alpha-cristobalite SiO2 (101) surface carrying 4.9 × 10¹⁴ single silanols/cm², band of the O-H stretch of OH bonded to Si (one mode per cell) at the reacting site before the step O-MoOCl3* + NH3 → O-MoOCl2(NH2)* + HCl (earlier: MoOCl4 binds at O-H and loses Cl as HCl), simulation cell of 1.6 nm² by DFT (PBEsol) (remark: not checked against measurements; rough, from few k-points) → infrared intensity (per cell, summed over both in-plane directions) 170 km/mol